We ran PBEsol on full-Heusler FeCo2Ge (remark: doubtful) and found that its density of states within about 0.2 eV of the Fermi energy is 0.827 states/eV per atom and its spin polarization around the Fermi energy is -53.30 %.
When L12 NbRu3 ((001) biaxial strain, ε = -0.8%) is calculated with PBEsol, the density of states within about 0.2 eV of the Fermi energy is 1.082 states/eV per atom, the ⟨vF⟩ is 4.974 10⁵ m/s, the strain-induced change in total energy is 2.246 meV per atom and the avg. in-plane stress (+ = tension) is -3.132 GPa.
When rhombohedral Mo2Zr2TiN5 (space group R-3m, No. 166) is calculated with SCAN (remark: doubtful: the k-mesh, or the interpolation on it, may be too coarse), the density of states within about 0.2 eV of the Fermi energy is 0.481 states/eV per atom.
When trigonal Al3P2As (space group P-3m1, No. 164) is calculated with LDA, the density of states within about 0.2 eV of the Fermi energy is 0.310 states/eV per atom.
When Ga3As2Sb (space group P3m1) (on the lattice of In3As2Sb) is calculated with PBEsol (remark: doubtful), the density of states within about 0.2 eV of the Fermi energy is 0.062 states/eV per atom.
We ran r2SCAN on Rb2Sn2H5Br (space group P4/mmm) (at 1 GPa) (remark: doubtful) and found that its density of states within about 0.2 eV of the Fermi energy is 0.060 states/eV per atom.
We ran PBEsol on monoclinic W7Ta (space group C2/m, No. 12) and found that its density of states within about 0.2 eV of the Fermi energy is 0.388 states/eV per atom.
When TiCrO2Cl2 (space group Pmm2) is calculated with rVV10, the density of states within about 0.2 eV of the Fermi energy is 0.582 states/eV per atom, the spin polarization around the Fermi energy is 99.47 % and the largest on-site spin moment is 2.513 Bohr magnetons.
We ran PBEsol on monoclinic PdPtNi2Si4 (space group Pm, No. 6) (ε_[010] = +3%, uniaxial) and found that its density of states within about 0.2 eV of the Fermi energy is 0.243 states/eV per atom, its strain-induced change in total energy is 3.854 meV per atom and its tension-positive uniaxial stress is 3.189 GPa.
When cubic Ni2ZnPb (space group Fm-3m, No. 225) is calculated with PBEsol, the density of states within about 0.2 eV of the Fermi energy is 0.545 states/eV per atom, the ⟨vF⟩ is 5.927 10⁵ m/s, the shear modulus (VRH average) is 19.71 GPa, the isotropic Young's modulus in the Voigt–Reuss–Hill (VRH) scheme is 56.28 GPa, the elastic tensor component C11 is 144.3 GPa and the elastic tensor component C12 is 123.3 GPa.
We ran PBE on monoclinic RuPtNi2Ge4 (space group Pm, No. 6) ((001) biaxial strain, ε = -1.2%) and found that its density of states within about 0.2 eV of the Fermi energy is 0.313 states/eV per atom.
We ran PBE on rhombohedral HfTiC2 (space group R-3m, No. 166) and found that its density of states within about 0.2 eV of the Fermi energy is 0.149 states/eV per atom, its Drude plasma energy ħω_p averaged over directions is 3.553 eV, its ωp (basal plane) is 3.511 eV, its intraband plasma frequency ωp (E ∥ c) is 3.635 eV, its directionally averaged resistivity–mean free path product is 25.29 10⁻¹⁶ Ω m² and its ρλ perpendicular to the c-axis is 26.33 10⁻¹⁶ Ω m².
We ran PBE on cubic KLaTiNbO6 (space group F-43m, No. 216) (+1.6% axial strain along [111] at fixed cross-section) and found that its density of states within about 0.2 eV of the Fermi energy is 0.204 states/eV per atom.
When orthorhombic Co2PtAl (space group Pmmm, No. 47) ((100) biaxial strain, ε = -1.6%) is calculated with PBE, the density of states within about 0.2 eV of the Fermi energy is 1.145 states/eV per atom, the ⟨vF⟩ is 2.324 10⁵ m/s, the spin polarization around the Fermi energy is -64.66 % and the largest on-site spin moment is 1.179 Bohr magnetons.
We ran PBE on rhombohedral B2NSb (space group R3m, No. 160) and found that its density of states within about 0.2 eV of the Fermi energy is 0.195 states/eV per atom and its ⟨vF⟩ is 4.173 10⁵ m/s.
We ran LDA (VWN) on fcc niobium and found that its density of states within about 0.2 eV of the Fermi energy is 1.521 states/eV per atom and its ⟨vF⟩ is 5.099 10⁵ m/s.
We ran LDA on CuAlO2 (space group P4/mmm) (remark: doubtful) and found that its density of states within about 0.2 eV of the Fermi energy is 0.255 states/eV per atom.
When CoNiSi2 (space group Pmc21) (at 12 GPa) is calculated with LDA, the density of states within about 0.2 eV of the Fermi energy is 0.330 states/eV per atom.
We ran LDA (VWN) on Ag3Cu3Ga2 (space group P-6m2) and found that its density of states within about 0.2 eV of the Fermi energy is 0.304 states/eV per atom.
We ran PBE on rhombohedral Sn2CGe (space group R3m, No. 160) ((10-10) biaxial strain, ε = -0.5%) and found that its density of states within about 0.2 eV of the Fermi energy is 0.187 states/eV per atom, its ⟨vF⟩ is 4.394 10⁵ m/s, its strain-induced change in total energy is 0.461 meV per atom and its avg. in-plane stress (+ = tension) is -0.628 GPa.
We ran vdW-DF2 on fluorite-type cobalt disilicide ((001) biaxial strain, ε = -0.8%) and found that its density of states within about 0.2 eV of the Fermi energy is 0.394 states/eV per atom, its ⟨vF⟩ is 6.779 10⁵ m/s, its strain-induced change in total energy is 0.658 meV per atom and its avg. in-plane stress (+ = tension) is -1.124 GPa.
We ran PBE on LiCu3 (space group I4/mmm) and found that its density of states within about 0.2 eV of the Fermi energy is 0.310 states/eV per atom and its ⟨vF⟩ is 8.880 10⁵ m/s.
When rocksalt yttrium monoselenide (space group Fm-3m, No. 225) (external pressure of 3 GPa) is calculated with r2SCAN, the density of states within about 0.2 eV of the Fermi energy is 0.474 states/eV per atom and the ⟨vF⟩ is 8.876 10⁵ m/s.
We ran PBEsol on orthorhombic PtAgCuIn (space group Pmmm, No. 47) and found that its density of states within about 0.2 eV of the Fermi energy is 0.384 states/eV per atom and its ⟨vF⟩ is 7.536 10⁵ m/s.